Calculated properties

According to DFT (r2SCAN), tetragonal Ba$_{5}$Y$_{8}$Zn$_{4}$O$_{21}$ (I4/m) has an average electron effective mass of 2.40 m_0.

According to r2SCAN+rVV10, monoclinic Ba$_{3}$Si$_{4}$As$_{6}$ (P2$_{1}$/m) has an average electron effective mass of 0.40 m_0.

At the r2SCAN+U level, triclinic Nd$_{4}$V$_{5}$Si$_{4}$O$_{22}$ (P$\bar{1}$) shows an average electron effective mass of 1.50 m_0.

At the r2SCAN+rVV10 level, monoclinic CrGeS$_{3}$ (P2$_{1}$/m) shows an average electron effective mass of 3.00 m_0.